Computed values

Crystal  Space group  System  Theory  Remark  Result
reaction IrOF₃(g) + e⁻ → IrOF₂⁺(g) + F(g) + 2e⁻  -  -  PBE0-D3(BJ)//ωB97X-D3(BJ)  not checked against measurements  thermodynamic energy threshold E_thr at 0 K 13.32 eV
amorphous In-Ga-Zn-O (In:Ga:Zn = 1:4:1)  -  Zn atom (bonded to 5 O at 1.95 to 2.33 Å), pristine, quenched model 2  LAK on r2SCAN geometries  such values missed their lab check; a learned potential made the glass  QCC C_Q for Zn-67 -15.7 MHz
alpha-quartz SiO₂  -  (Oᵢ–As(Si)) defect complex, charge state -1  r²SCAN  such values missed their lab check; the frozen core may make Si's shifts 10 to 20% too large  Si 2p XPS binding energy shift from the pristine host (initial-state approximation, one atom 2.1 Å away from the defect center) -1.25 eV; Si 2p XPS binding energy shift from the pristine host (initial-state approximation, one atom 2.8 Å away from the defect center) -0.70 eV; initial-state Si 2p core-level binding-energy shift relative to the perfect crystal (single atom 3.9 Å from the defect center, lower value of the 2 inequivalent sites at that distance) -1.29 eV; initial-state Si 2p core-level shift (CLS, binding-energy scale) from pristine bulk for one atom in the shell 3.9 Å from the defect center, higher in value of the shell's 2 site classes -0.78 eV
Ce-doped m-HfO₂ (P21/c), 6.25 cat% Ce  -  in-plane lattice fixed to the polar phase's (111) plane at +1% biaxial strain, most stable orientation of this phase, one Hf₃₀Ce₂O₆₄ special quasirandom structure  GGA-PBEsol  not checked against measurements; the monoclinic phase is strongly distorted  orientationally averaged static dielectric constant, clamped cell 35.0; clamped out-of-plane static permittivity, long axis ≈55° and twofold axis ≈55° from the film normal, normal within its acute angle 24.8; mean electronic dielectric constant 5.10; lowest principal static dielectric constant at constant strain 18.0; intermediate principal static dielectric constant (strain-clamped) 26.6; maximum principal value of the clamped static dielectric tensor (constant strain) 60.2
ferroelectric LiTaO3  R3c  interstitial Ti  HSE06  a lower state may be missing; the guest may have taken a host atom's site; this method missed its lab check on levels  zero-phonon line for hole capture in charge state +3 3.67 eV; relaxation energy for hole capture in charge state +3 1.18 eV; average vibrational quantum for hole capture by a center of charge +3 74 meV; Huang–Rhys factor (lower bound) for hole capture in the +3 charge state 15.9; classical barrier ΔEb for non-radiative hole capture in the +3 charge state 1.32 eV; free-to-bound emission peak (radiative hole capture, initial q = +3) 2.49 eV
the aqueous cleavage of the Y-O bond of YCl2(H2O)-OY(OH)2(H2O) (a cluster model of Y2O3) by H2O2 (keeping its O-O bond)  -  3 further explicit waters, etchant at 1 mol/L, a path on which the metal first binds the new group  ωB97M-V/C-PCM//B3LYP-D4  this method missed its lab check; includes the metal's uptake of water; the metal may hold too few waters; forms with a further bridge, which can be much lower, were left out  reactant-complex free energy at 25 °C, referenced to the free reactants -115.6 kJ/mol; Gibbs free energy change at 25 °C from the separated reactants to transition state 1 (Y-O bond-forming step) -71.5 kJ/mol; Gibbs energy change at 25 °C from the separated reactants to the first intermediate (bond uncleaved, metal bearing a new group other than water) -118.6 kJ/mol; ΔG(IM2) relative to isolated reactants (bond unbroken, new metal-bound group other than H₂O, T = 25 °C) -128.3 kJ/mol; TS3 Gibbs energy vs. free reactants (2 H transfers, 25 °C) -87.2 kJ/mol; Gibbs energy ΔG at 25 °C of the third intermediate referenced to the separated reactants (uncleaved bond, new ligand other than water at the metal centre) -90.8 kJ/mol
Si  Fd-3m  slip by 1/2[1-10] on (111), in the shuffle set, under 3% tensile strain along the plane's normal, counting the work against that constant stress  PBEsol on r2SCAN geometries  not checked against measurements  unstable SFE with out-of-plane relaxation only 1528 mJ/m²
AlN  -  (Hᵢ–Va(Al)) defect complex, most favourable atomic arrangement for each defect charge  HSE06  the spin is unsure; not checked against measurements  V_rel (q = 0) 3.8 Å³; slope of the defect formation energy versus biaxial strain in the (001) plane (tensile positive) for charge state 0 -78 meV/%; dE_f/dε for uniaxial stress ∥ [100] (ε > 0 in tension, q = 0, min. over orientations) -33 meV/%; rate of change of the formation energy with uniaxial-stress tensile strain along [100], q = 0, highest value over orientations -17 meV/%